Calculated properties

## PtCdLa2O6 (space group #148), -1.2% strain applied along the [1-100] axis
PET-OMAD-S+D3(BJ) (machine-learned potential) results
elastic strain energy: 0.632 meV per atom
uniaxial stress (tension positive): -1.310 GPa